| Crystal | Symmetry | Method | Remark | Electron band mass [m₀] |
|---|---|---|---|---|
| AlN₆Sc₅ | C2/m, No. 12 | DFT (PBE) | doubtful: the gap is so narrow that the bands may be inverted | 0.22 |